First-principles data

Ti5Si3 contact to H-terminated diamond (110) by r2SCAN with HSE06 band edges (remark: this method failed its lab check) -> n-type Schottky barrier height 4.93 eV, p-type Schottky barrier height 0.37 eV
Cu3Au(111) on SrO(001) (rock salt structure) by r2SCAN+rVV10 with HSE06 band edges -> n-type Schottky barrier height 2.70 eV
Ti(0001) on ScN(001) (rock salt structure) by r2SCAN+rVV10 -> interlayer distance at the interface 1.62 angstrom
interface of In0.5625Al0.4375As with In0.1875Ga0.8125As0.625Sb0.375 (substrate: InP(001)) by HSE06 with spin–orbit coupling -> conduction-band edge of the second layer above that of the first layer -0.141 eV, valence-band edge of the first layer above that of the second layer -0.600 eV, computed band gap of the first layer 1.293 eV, computed band gap of the second layer 0.552 eV
rhombohedral PdCoO2 (01-15)/orthorhombic GeS (100) junction by r2SCAN+rVV10 -> shortest interatomic distance across the interface 1.96 angstrom, interface dipole Δ 0.38 eV
I-42d ZnSnAs2(101) on P42/mnm TiO2(110) by r2SCAN+rVV10 with HSE06 band edges -> valence-band edge of the film above that of the substrate 2.78 eV, conduction-band edge of the film above that of the substrate 0.05 eV
rhombohedral MoS2 (0001)/6H SiC (0001)B junction by r2SCAN+rVV10 -> work of separation 0.71 J/m2, shortest interatomic distance across the interface 2.27 angstrom, interface dipole Δ -0.10 eV
Sc substituting for Ni at the NiSi2(110)/Si(110) interface, 1.59×10¹⁴ per cm² by HSE06 (remark: another sort of site lies lower; a lone dopant may differ; an idealized interface; the same calculation in r2SCAN failed its lab check) -> segregation energy from bulk NiSi2 -1.29 eV, change in the conduction-band Schottky barrier with dopant segregation (doped − undoped) -0.19 eV
Ni2Ge contact to 3C-SiC (100) by r2SCAN with HSE06 band edges (remark: this method failed its lab check) -> n-type Schottky barrier height 0.70 eV, p-type Schottky barrier height 1.53 eV
hexagonal NiAs (10-11)/orthorhombic Rb2PtS2 (011) junction by r2SCAN+rVV10 -> shortest interatomic distance across the interface 2.23 angstrom, interface dipole Δ 2.83 eV
Mo0.75W0.25Te2/PbI2 heterobilayer by r2SCAN+rVV10 with HSE06 band edges (remark: this method failed a lab check: barrier for holes) -> valence-band edge of the bottom layer above that of the top layer -1.792 eV
P-4m2 AlGaAs2(001) [zincblende (100)] on C2/m Al2O3(100) by r2SCAN+rVV10 -> work of separation 0.50 J/m2, shortest interatomic distance across the interface 2.13 angstrom, interface dipole Δ 0.88 eV
cubic Ca3SnO (110)/tetragonal InGaP2 (100) [zincblende (110)] junction by r2SCAN+rVV10 with HSE06 band edges -> valence-band edge of the film above that of the substrate 0.63 eV, conduction-band edge of the film above that of the substrate -0.91 eV
interface between Nb (110) and TiSi2 (010) (C49 type) by r2SCAN+rVV10 (remark: this method failed its lab check) -> work of separation 4.02 J/m2, metal–substrate work of adhesion W_a (not exceeding 2σ_metal) 4.02 J/m2, contact angle 52 °
cubic Pd3Sn (111)/monoclinic Te2O5 (001) junction by r2SCAN+rVV10 -> shortest interatomic distance across the interface 2.13 angstrom, interface dipole Δ -0.70 eV
P-3m1 La2O3(0001) on P63/mmc SrIn2P2(0001) by r2SCAN+rVV10 -> work of separation 0.50 J/m2, shortest interatomic distance across the interface 2.17 angstrom, interface dipole Δ -2.35 eV
amorphous Al0.8Sm0.2O1.5 on GaN by r2SCAN with hybrid band edges (remark: a learned potential made the glass; this method failed a lab check: barrier for electrons; 4f levels left out) -> conduction-band edge of the insulator above that of the semiconductor 2.218 eV
Cmc21 SrBi2Ta2O9(100) on Pnma SrHfO3(010) by r2SCAN+rVV10 -> work of separation 1.72 J/m2, shortest interatomic distance across the interface 2.32 angstrom, interface dipole Δ 3.74 eV
AlRu–a-HfO2 interface by r²SCAN (remark: a learned potential made the glass; this method failed a lab check: effective work function on HfO₂) -> effective gate work function φ_m,eff 3.797 eV
interface of In0.75Al0.1875Ga0.0625As with InAs0.125P0.875 (substrate: InAs0.125P0.875(001)) by HSE06 with spin–orbit coupling -> conduction-band edge of the second layer above that of the first layer 0.152 eV, valence-band edge of the first layer above that of the second layer 0.317 eV, computed band gap of the first layer 0.757 eV, computed band gap of the second layer 1.227 eV
tetragonal InGaAs2 (100) [zincblende (110)]/tetragonal ZnSnP2 (110) junction by r2SCAN+rVV10 with HSE06 band edges (remark: not checked against measurements) -> valence-band edge of the film above that of the substrate 0.51 eV, conduction-band edge of the film above that of the substrate -0.65 eV
a-Hf0.8Sr0.2O1.54N0.17/GaN by dielectric-dependent PBE0 (remark: a learned potential made the glass) -> computed forbidden gap width of the dielectric 5.317 eV
IrSn2 contact to CdS (0001) by r2SCAN with HSE06 band edges (remark: this method failed its lab check) -> n-type Schottky barrier height -0.13 eV, p-type Schottky barrier height 2.29 eV
cubic NdSe (100)/cubic Rb2O (100) junction by r2SCAN+rVV10 (remark: this method failed a lab check: work of separation) -> work of separation 0.26 J/m2